Formula, Space group, Functional, Remark, Net magnetic moment [μB/atom]
cubic nickel titanium lead oxide (Ni4TiPbO8), F-43m, DFT (LDA), not the ground state, 0.53